Calculated properties

α-NaSbS2
functional: r²SCAN+rVV10
electron effective mass m*: 0.38 m₀

Y3SbTe2 in Immm, (103) surface
functional: r²SCAN+rVV10
surface energy: 0.6 J/m^2